* NbPt2 (Immm), Bi substituting for Nb, 1 in 9: r2SCAN substitution energy E_sub 3.38 eV
* hcp Ag (P63/mmc), Nb substituting for Ag, 2.78% Nb: OFR2 D(E) averaged from about 0.4 eV below to about 0.4 eV above E_F 0.386 states/eV per atom
* (112̄0)-oriented Na₂SrO₂ surface (P3̄m1, No. 164), thickness t = 9.4 Å: PBEsol conduction band minimum below the vacuum level 1.75 eV
* Ta₃Mn₃Co₃AlGa₂ (Imm2, No. 44): r²SCAN+rVV10 excess enthalpy over a mechanical mixture of F4̄3m TaMnCoGa and F4̄3m TaMnCoAl -0.878 meV/atom
* (110)-oriented MgPt₂Al surface (P4/mmm, No. 123), thickness t = 6.1 Å: HSE12s+SOC (remark: doubtful: it includes the strain energy of another functional's geometry) surface energy per unit area 1.61 J m⁻²
* YAsTe (P4/nmm, No. 129), neutral Y antisite on the Te site (Y_{Te}), simulation box of 48 atoms: HISS (remark: doubtful: the cells may differ in a second way, such as a distortion that only some of them made, so their differences needn't come from the stated change) D(E) averaged from about 0.4 eV below to about 0.4 eV above E_F 0.139 states/eV per atom
* (001)-oriented HfCoSi surface (Pnma, No. 62), thickness t = 3.5 Å: r2SCAN surface energy per unit area 2.58 J m⁻²
* (010)-oriented Ca₂PtAu surface (P2₁/m, No. 11), thickness t = 4.4 Å: HSE06 (remark: doubtful: it includes the strain energy of another functional's geometry) surface energy per unit area 0.83 J m⁻²
* La2Pt3PdSn2 (P3m1), (11-20) surface, 11.5 Å film: rMS-RPBEl D(E) averaged from about 0.2 eV below to about 0.2 eV above E_F 0.667 states/eV per atom
* ScTiNi4Al2 (P4/mmm), Ta substituting for Ti, 1 in 4: PBEsol substitution energy E_sub 0.56 eV
* (100)-oriented LaVO₄ surface (P4/nbm, No. 125), thickness t = 8.6 Å: PBEsol conduction band minimum below the vacuum level 4.16 eV
* ZrAuAl2 (P4/mmm), Pt substituting for Au, 1 in 8: optB86b-vdW (remark: doubtful: it includes the strain energy of another functional's geometry) substitution energy E_sub -0.84 eV
* Al₂Si₂S₃O₃ (P1, No. 1): r²SCAN+D4 volume per atom 14.2 A^3/atom
* Sc₄Mo₄B₃C₃ (P1̄, No. 2): LDA (remark: doubtful: it includes the strain energy of another functional's geometry) excess enthalpy over a mechanical mixture of C2/m Sc₂Mo₂C₃ and C2/m Sc₂Mo₂B₃ 9.116 meV/atom
* SrMg₅Ni₂ (C2/m, No. 12): PET-OMat-S (machine-learned potential) volume per atom 21.8 A^3/atom
* ZrPdIn₅ (P4/mmm, No. 123): PET-MAD-S 1.6 (machine-learned potential) Hill shear modulus 20.72 GPa, Hill-averaged Young's modulus 56.56 GPa, elastic constant C11 103.8 GPa, elastic constant C12 42.06 GPa, elastic constant C13 60.88 GPa, elastic constant C33 92.11 GPa
* Cs3TlCd2Ti2O8 (P-4): HSE06 volume per atom 20.0 A^3/atom
* Pt3Ni, (100) film, about 8 Å thick, with Co for the outermost Ni: r2SCAN workfunction 5.36 eV
* SrNb₂V₂O₁₁ (Cm, No. 8), Ta incorporated on the vanadium sublattice (Ta_{V}) (site 1 of 2), 1 of 4 replaced: HSE06 substitution energy E_sub -0.77 eV
* (001)-oriented TlI₃ surface (Pnma, No. 62), thickness t = 4.8 Å: WC ionization energy 5.78 eV
* (001)-oriented LaCoBC surface (P4/nmm, No. 129), thickness t = 7.7 Å: HSE06 (remark: doubtful) workfunction 2.06 eV
* MnCoGa2 (P4/mmm), Ir substituting for Co, 1 in 8: PBEsol substitution energy E_sub 0.07 eV
* K4PtP2 (R-3m): HSE06 (remark: doubtful: a missing or small moment may come from starting with too little spin, or none) D(E) averaged from about 0.4 eV below to about 0.4 eV above E_F 0.586 states/eV per atom
* HfSc5Au8 (Cmmm): PET-OMAD-S (machine-learned potential) enthalpy of formation -0.70 eV/atom
* AlBiS₂ (C2/m, No. 12), Pb incorporated on the Al sublattice (Pb_{Al}), 1 of 8 replaced: OFR2 (remark: doubtful: it includes the strain energy of another functional's geometry) substitution energy E_sub 3.25 eV
* (112̄0)-oriented EuAuAs surface (P6₃/mmc, No. 194), thickness t = 6.6 Å: PBEsol average nearest-neighbour interatomic distance 2.715 Å, extent of the slab's atomic coordinates along the surface normal 4.785 Å, minimum interatomic distance 2.527 Å
* Co₈Pt₃ (C2/m, No. 12): r2SCAN average distance d_avg from Pt to the 12 nearest atoms 2.591 Å
* BZrN₂Cl (I4̄m2, No. 119), O incorporated on the N sublattice (O_{N}), 1 of 10 replaced: r2SCAN lattice parameter along the a axis 3.980 Å, c lattice constant 8.792 Å, mean dopant–nearest-neighbour distance 1.301 Å, relative change in volume per atom 1.030 %
* LaLuTa₂N₄O₂ (Fmm2, No. 42): MACE-MPA-0 (machine-learned potential) (remark: doubtful: the cell and its end members may not have kept one structure) excess enthalpy over a mechanical mixture of Fmmm LaTaN₂O and Fmmm LuTaN₂O -0.672 meV/atom
* CaAlSiN₃ (P2₁, No. 4): HSE06 calculated direct gap E_g,dir 4.782 eV, hole effective mass (harmonic mean over directions) 1.684 m_0 [experiment: CaAlSiN3 (orthorhombic, Cmc21): band gap = 4.91 eV]
* (100)-oriented HgSe surface (Pmmn, No. 59), thickness t = 10.8 Å: PBEsol ionization energy 5.49 eV [experiment: HgSe (F-43m): ionisation energy = 5.8 eV (photoelectric threshold)]
* La₄In₂O (I4/mmm, No. 139): MACE-MPA-0 (machine-learned potential) enthalpy of formation -1.13 eV/atom